First-principles data

Task: estimate the DFT (PBEsol) result for LaAlSe₃ (No. 167).
Answer: calculated smallest direct gap 0.622 eV